crystal  symmetry  system  theory  remark  result
sapphire (Al₂O₃)  -  vanadium replacing aluminum, charge +1, spin 1/2, about C1 symmetry, nucleus: O with 3 Al at 1.87 to 2.00 Å and 1 V at 2.00 Å, 2.0 Å from the atom with the most spin  PBEsol on HSE06 geometries  -  isotropic ¹⁷O HFCC -0.07 MHz; uniaxial hyperfine constant b of the oxygen-17 nucleus (A∥ = a + 2b) -3.47 MHz; nuclear quadrupole coupling constant of ¹⁷O 2.67 MHz; atomic spin population (Voronoi partitioning) 0.018 electrons
Mg atom inserted into amorphous Ga₂O₃  -  E_F = E_CBM − E_g/2  r²SCAN+rVV10 on r²SCAN geometries  not checked against measurements; a learned potential made the glass  thermodynamically stable charge state 2 e
Ni  Fm-3m  free-standing 0.69 nm thick (100) film, 4 atomic layers  DFT-PBEsol  -  relaxed interlayer spacing d_1,2 (layers numbered from the top) 1.673 Å; relaxed interlayer spacing d_2,3 (layers numbered from the top) 1.759 Å; relaxed interlayer spacing d_3,4 (layers numbered from the top) 1.673 Å
gaseous In2(C5H9O2)2(C4H9)4 in the saturated vapor over solid In2(C5H9O2)2(C4H9)4 (C5H9O2 has SMILES [O-]CC1CCCO1, C4H9 has SMILES [CH2-]C(C)C)  -  molecular crystal, space group P-1, 1 formula unit per primitive cell, hypothetical packing copied from the Al analogue  r²SCAN+rVV10//rev-vdW-DF2  the same calculation in rev-vdW-DF2 missed its lab check on differences between like compounds; melting and decomposition are ignored  y_i at T_sat(1 Torr) 0.99
sulfur adatom on tantalum (100)  -  -  r²SCAN+rVV10  -  minimum adatom–Ta distance in the ground-state adsorption geometry 2.56 Å; vertical distance above the outermost atom of the clean surface, at the minimum-energy site 1.13 Å; net atomic charge from Bader analysis at the most stable site -1.30 e; size of the adatom's Hirshfeld spin moment at its lowest-energy binding site 0.00 μB
elementary step CH₃CH* → CH₃C* + H* on the Al/Cu-terminated η2-CuAl(001) surface, with cell axes ordered b < c < a  -  -  RPBE//rev-vdW-DF2  -  activation barrier relative to the adsorbed reactant 1.78 eV
amorphous In-Ga oxide (In:Ga = 3:1)  -  Ga atom (bonded to 4 O; 3.45 Å from the defect) at an O vacancy (charge 0; the missing O was bonded to 3 In and 1 Ga; nearest metals Ga at 1.6 Å, In at 2.0 Å, In at 2.3 Å, In at 2.7 Å and Ga at 3.4 Å)  HSE06 on r²SCAN geometries  such values missed their lab check; a learned potential made the glass; it may ionize in a larger cell  ⁷¹Ga NMR quadrupolar coupling parameter C_Q 12.4 MHz
monoclinic HfO₂  -  scandium replacing hafnium neighboring silicon replacing hafnium (ScHf–SiHf), charge 0, spin 1/2, about C1 symmetry, nucleus: Hf with 7 O at 2.05 to 2.24 Å, 3.1 Å from the atom with the most spin  DFT-HSE06  a lower, rearranged state exists; the isotropic part lacks core polarization  smallest-magnitude principal value of the ¹⁷⁷Hf hyperfine tensor -8.36 MHz; principal component of A(¹⁷⁷Hf) with the second-largest magnitude -8.48 MHz; ¹⁷⁷Hf A-tensor eigenvalue of largest magnitude -9.71 MHz
5 Ti(N(CH₃)₂)4 + 9 SiH₂I₂ → Ti₅Si₃ + 6 SiHI₃ + 20 CH₃NCH₂ + 16 H₂ (Ti₅Si₃ solid, all other species gaseous)  -  -  rev-vdW-DF2  this method missed its lab check, putting depositions too far uphill  E_elec(products) − E_elec(reactants) 26.21 eV; free energy of reaction, ΔG_r, at 200 °C and a partial pressure of 1 bar for each gas 4.73 eV; free energy of reaction, ΔG_r, at 300 °C and a partial pressure of 1 bar for each gas 0.99 eV; free energy of reaction, ΔG_r, at 400 °C and a partial pressure of 1 bar for each gas -2.79 eV
gaseous Ru(CO)3(NCMe)  -  name: (acetonitrile)tricarbonylruthenium  B2GP-PLYP-D3(BJ)//ωB97X-D3(BJ)  not checked against measurements; the ion may have a lower form  adiabatic electron affinity including structural rearrangement of the anion 1.06 eV
glassy HfSiO₄  -  reaction Si-O + HBr → Si-Br + H-O of one molecule with one Si-O bond, single site chosen for a low-energy TS and product: bond length 1.6 Å, Si under attack bound to 4 O, departing O bound to 2 Si with a bond angle of 130°  PBE0-D3(BJ) on r²SCAN+rVV10 geometries  not checked against measurements; a learned potential made the glass; other bonds change too; the search is unsure in glasses with a metal  relative energy ΔE of the reactant complex (free gas + empty glass = 0) 0.24 eV
α-quartz SiO2  P3221  S on O's site next to S on O's site, charge +1, spin 1/2, about C2 symmetry, nucleus: O with 2 Si at 1.60 to 1.63 Å, 3.06 Å from the atom with the most spin, mean of 2 alike  PBEsol on HSE06 geometries  -  isotropic ¹⁷O HFCC -2.42 MHz; uniaxial hyperfine constant b of the oxygen-17 nucleus (A∥ = a + 2b) -1.29 MHz; nuclear quadrupole coupling constant of ¹⁷O -4.90 MHz; atomic spin population (Voronoi partitioning) 0.009 electrons
beta-Ga₂O₃  -  sodium replacing gallium (NaGa), Ga site in a shell of 6 O, mean radius 2.00 Å, charge states +1 and 0 with net moments of 1 μB and 0 μB respectively  r²SCAN + one-dimensional multiphonon theory with HSE06 coupling  the spin is unsure; the host also self-traps holes; such values missed their lab check badly, and real capture can be far faster  σ_p(T = 300 K) for direct multiphonon capture of a hole at a defect of charge 0 1.5e-15 cm²
gas-phase silylation MoHCp(CO)3 + Si2H6 → Mo(SiH3)Cp(CO)3 + SiH4  -  -  r²SCAN-D4//ωB97X-D3(BJ)  not checked against measurements  ΔH_rxn at 298 K -39.0 kJ/mol
the reaction (CH3)2NNH2* → CH3N(CH2)NH2* + H* on Ru(0001) precovered with 9.8 CO per nm²  -  1.02 nm² cell  optB88-vdW//rev-vdW-DF2  the same calculation in rev-vdW-DF2 missed its lab check on clean surfaces' barriers; the layer rearranges into a higher form than its reference, and a lower one may exist; any barrier to entering the layer is left out  energy of the activated complex relative to the reactant in the gas phase -0.64 eV
monoclinic ZrO₂  -  strontium replacing zirconium (SrZr), charge -1, spin 1/2, about C1 symmetry, nucleus: Zr with 7 O at 1.98 to 2.34 Å, 2.11 Å from the atom with the most spin  DFT-HSE06  this charge is never the stable one; the isotropic part is numerically unsure by about 3 MHz; the isotropic part lacks core polarization  ⁹¹Zr isotropic hyperfine coupling constant 13.8 MHz